At the DFT-r2SCAN level, As₂La₃Te (#164) shows an electron-phonon resistivity at 300 K of 26 μΩ cm. At the DFT-r2SCAN level, AlLiMgRh (#216) shows an electron-phonon resistivity at 300 K of 7 μΩ cm. According to DFT-r2SCAN, As₂Ru₂Y (#139) has an electron-phonon resistivity at 300 K of 34 μΩ cm. At the DFT-PBEsol level, CuSnY (#186) shows an electron-phonon resistivity at 300 K of 22 μΩ cm.